Formula, Symmetry, System, Theory, Result
CaMg₂N₂(0001) (P-3m1) on CaPtO₃(001) (Cmcm), -, -, r2SCAN+rVV10, work of separation (WoS) 2.92 J/m2; interface dipole potential step ΔV -3.17 eV
Ba₂Sr₂Au, P4/mmm, -, r²SCAN, gold electric field gradient (Vzz) 9.00 ×10²¹ V/m²; Au quadrupolar asymmetry parameter ηQ 0.00
La2Si2O7, P21/c, electrons, HSE06 with spin–orbit coupling, (PF/τ)_max (300 K) 4.1 ×10¹⁰ W/(m K² s)
La2RhPtSi4, Amm2, -, r²SCAN, platinum electric field gradient (Vzz) -7.83 ×10²¹ V/m²; Pt quadrupolar asymmetry parameter ηQ 0.24
MnIrPt₁₄, Amm2, 193Ir Mössbauer spectrum, r²SCAN, Ir quadrupole splitting 1.25 mm/s; iridium electric field gradient (Vzz) 7.25 ×10²¹ V/m²; Ir quadrupolar asymmetry parameter ηQ 0.86
LaPt₂B, P6₂22, -, r²SCAN, one-dimensional r.m.s. amplitude of vibration of lanthanum atoms at 0 K 0.035 Å; one-dimensional r.m.s. amplitude of vibration of platinum atoms at 0 K 0.034 Å; one-dimensional r.m.s. amplitude of vibration of boron atoms at 0 K 0.060 Å
CuIn0.75B0.25Se2, I-42d, random alloy, HSE06, calculated band-gap bowing 1.58 eV
LiCeEuSe₃, Cmcm, -, r2SCAN+rVV10, Ce 5d orbital occupancy per atom 1.8; Ce 4f orbital occupancy per atom 1.3; band center ε_4f − E_VBM of occupied Ce states -0.52 eV; Eu 5d orbital occupancy per atom 1.3; Eu 4f orbital occupancy per atom 6.9; band center ε_4f − E_VBM of occupied Eu states -0.06 eV